Calculated properties

| Formula | Symmetry | Method | Mean imaginary dielectric constant ε₂ due to interband transitions at wavelengths of 800 to 2500 nm |
|---|---|---|---|
| Ca₂Ni₃Al₉ intermetallic | Cmcm | r²SCAN | 22 |
| ZrRh6Si4 | P-6m2 | r²SCAN | 29 |
| Sc₃PdGa₃Ge₂ (scandium palladium gallium germanide) | P6̄2m | r²SCAN | 23 |
| Zr3Ni4Ge4 | Immm | r²SCAN | 32 |
| Rh₂ZnAl₈ intermetallic | C2/m | r²SCAN | 39 |
| Cu₄Au₃Al intermetallic | Immm | r²SCAN | 55 |
| Ba₄SrGa₅Sn intermetallic | P6̄m2 | r²SCAN | 20 |
| Ag₅Au₂Zn₅ intermetallic | C2/m | r²SCAN | 32 |